[r²SCAN] Ga2LaMgPd4 [No. 166]: mean Bader charge on lanthanum atoms = 1.56 e, mean Bader charge on magnesium atoms = 1.60 e, mean Bader charge on palladium atoms = -0.94 e, mean Bader charge on gallium atoms = 0.30 e
[r2SCAN+rVV10] Cl4Ge [No. 14]: mean Bader charge on germanium atoms = 1.96 e, mean Bader charge on chlorine atoms = -0.49 e
[r²SCAN] Ca8MgAu2 [C2/m]: mean Bader charge on calcium atoms = 1.13 e, mean Bader charge on magnesium atoms = -2.63 e, mean Bader charge on gold atoms = -3.21 e
[r²SCAN] Ba2O2S2Si [No. 11]: mean Bader charge on barium atoms = 1.56 e, mean Bader charge on silicon atoms = 3.03 e, mean Bader charge on oxygen atoms = -1.61 e, mean Bader charge on sulfur atoms = -1.47 e